First-principles data

Q: What does r²SCAN give for LaRh3Si2 [Imma]?
A: The ΔE$_{f}$ is -1.12 eV atom⁻¹.

Q: What does r²SCAN+U give for CrMn$_{3}$O$_{4}$ [P$\bar{4}$2m]?
A: The ΔE$_{f}$ is -1.82 eV atom⁻¹.

Q: What does r²SCAN give for HORb [P2$_{1}$/m]?
A: The ΔE$_{f}$ is -1.39 eV atom⁻¹.
In experiments on it, the formation enthalpy is -418.8 kJ/mol (single crystal, 298 K).

Q: What does GGA-PBE give for AsFeNb [Pnma]?
A: The ΔE$_{f}$ is -0.49 eV atom⁻¹.

Q: What does r²SCAN+rVV10 give for CuO$_{3}$Ti [P4/nmm]?
A: The ΔE$_{f}$ is -2.07 eV atom⁻¹.

Q: What does GGA-PBE give for BaEu2Au2As2 [Immm]?
A: The ΔE$_{f}$ is -0.98 eV atom⁻¹.

Task: estimate the r²SCAN result for cuprokalininite (Cr$_{2}$CuS$_{4}$).
Answer: ΔE$_{f}$ -0.89 eV atom⁻¹

Q: What does r²SCAN+U give for FeLuO$_{3}$ [Fddd]?
A: The ΔE$_{f}$ is -2.70 eV atom⁻¹.

Q: What does r²SCAN+rVV10 give for HO$_{4}$PSr [P1]?
A: The ΔE$_{f}$ is -2.65 eV atom⁻¹.
In the lab, HO4PSr (phase not stated) shows a formation enthalpy of -1822 kJ/mol (298 K).

Task: estimate the r²SCAN+rVV10 result for AgCl$_{2}$Cs [Amm2].
Answer: ΔE$_{f}$ -1.46 eV atom⁻¹

Task: estimate the r²SCAN result for Br$_{6}$Cs$_{2}$PTl [Fm$\bar{3}$m].
Answer: ΔE$_{f}$ -1.16 eV atom⁻¹

Q: What does HSE give for Sr4HfTi3O12 [Cmmm]?
A: The ΔE$_{f}$ is -3.30 eV atom⁻¹.

Task: estimate the GGA-PBE result for BrCl$_{2}$V [C2/m].
Answer: ΔE$_{f}$ -1.17 eV atom⁻¹

Q: What does r²SCAN+rVV10 give for AlB$_{2}$O$_{6}$Rh [R$\bar{3}$]?
A: The ΔE$_{f}$ is -2.40 eV atom⁻¹.

Task: estimate the r²SCAN result for Ba$_{2}$BiTe$_{4}$Tl [Cmmm].
Answer: ΔE$_{f}$ -1.20 eV atom⁻¹

Task: estimate the r²SCAN+rVV10 result for tetragonal WO3 [P4/ncc].
Answer: ΔE$_{f}$ -2.32 eV atom⁻¹
In experiments on WO3 (P21/c), the formation enthalpy is -195.7 kcal/mol (298 K).

Task: estimate the rev-vdW-DF2 result for KCu4Se3 [P4/mmm].
Answer: ΔE$_{f}$ -0.36 eV atom⁻¹

Q: What does r²SCAN give for As$_{2}$BaIr$_{3}$ [P6/mmm]?
A: The ΔE$_{f}$ is -0.40 eV atom⁻¹.

Q: What does r²SCAN+U give for Ca2FeO4 [C2/m]?
A: The ΔE$_{f}$ is -2.48 eV atom⁻¹.

Q: What does r²SCAN give for LiMo$_{3}$Se$_{3}$ [Pmna]?
A: The ΔE$_{f}$ is -0.73 eV atom⁻¹.

Task: estimate the r²SCAN result for Li$_{3}$Pd [Pm$\bar{3}$n].
Answer: ΔE$_{f}$ -0.24 eV atom⁻¹

Q: What does r²SCAN give for Lu2TlPb2 [I4/mmm] (no spin)?
A: The ΔE$_{f}$ is -0.23 eV atom⁻¹.

Q: What does r²SCAN give for CoH$_{4}$Sc [Cmcm]?
A: The ΔE$_{f}$ is -0.42 eV atom⁻¹.

Q: What does GGA-PBE give for Ca$_{2}$FeO$_{6}$Re [P2$_{1}$/c]?
A: The ΔE$_{f}$ is -2.14 eV atom⁻¹.

Q: What does HSE06+D3 give for BiCl$_{2}$CuS [Cmcm]?
A: The ΔE$_{f}$ is -0.74 eV atom⁻¹.

Q: What does GGA-PBE give for BO$_{3}$Si [R$\bar{3}$c]?
A: The ΔE$_{f}$ is -1.73 eV atom⁻¹.

Q: What does r²SCAN+rVV10 give for Ba2Ca2As2O [I4/mmm]?
A: The ΔE$_{f}$ is -2.00 eV atom⁻¹.

Q: What does r²SCAN give for GaHo$_{3}$Ni$_{3}$ [Cmcm]?
A: The ΔE$_{f}$ is -0.54 eV atom⁻¹.

Q: What does r²SCAN give for PtZr$_{3}$ [I$\bar{4}$2m]?
A: The ΔE$_{f}$ is -0.63 eV atom⁻¹.

Q: What does r²SCAN give for α-CoO$_{6}$V$_{2}$?
A: The ΔE$_{f}$ is -2.24 eV atom⁻¹.

Task: estimate the GGA-PBE result for OTa [Pm$\bar{3}$m].
Answer: ΔE$_{f}$ -1.96 eV atom⁻¹

Task: estimate the r²SCAN result for Pt5AuO8 [P-4m2].
Answer: ΔE$_{f}$ -0.49 eV atom⁻¹